Computed values

compound & case & method & remark & highest harmonic LVM wavenumber of the defect in a rigid host [1/cm] & Bader charge q_Bader of that Cl [e] \\
\hline
chlorine incorporated in place of oxygen in a low-density amorphous InGaZnO4 network (mass density 5.53 g/cm³) & charge +1, as a chloride ion, with Cl bonded to Zn at 2.50 Å, Zn at 2.53 Å, In at 2.61 Å, In at 2.63 Å & DFT-r2SCAN & a learned potential made the glass & 262 & -0.66 \\